Calculated properties

- Ti2Pt4Zn3 in C2/m: r²SCAN bare intraband plasma frequency ħω_p 3.33 eV, unscreened plasma energy (minimum over polarisation directions) 2.41 eV, energy of the lowest plasmon mode 13.04 eV, opaque-surface solar absorptance α_sol 44 %, visible light transmittance of a 10 nm film 18 %, width of the hyperbolic region 0.00 eV
- MgCuIn2 in Cmcm: r²SCAN bare intraband plasma frequency ħω_p 6.36 eV, unscreened plasma energy (minimum over polarisation directions) 5.39 eV, energy of the lowest plasmon mode 11.95 eV, plasmonic FOM (−Re ε/Im ε) at 633 nm 0.50, opaque-surface solar absorptance α_sol 26 %, visible light transmittance of a 10 nm film 12 %